Br2 Cl2 Cs2 Pt1 in Pmm2, (001)-plane biaxial strain: -3%, cell clamped out of plane by PBEsol -> strain energy E_s 6.464 meV/atom, average in-plane normal stress (+ tensile, − compressive) -0.985 GPa